Formula; Case; Method; Remark; E_b (Marcus), hole capture, q = -2 [eV]
alpha-quartz silicon(IV) oxide; silicon vacancy adjacent to a tin substitutional on silicon, N↑ − N↓ equivalent to 1 μB at q = -1 and 0 μB at q = -2, higher-lying local minimum at q = -2; DFT-HSE06; "the same atoms are lower as another defect; it has rearranged away from the named sites; other motions may carry the capture; one vibration describes it poorly; such barriers missed their lab check, and real ones can be far lower"; 0.57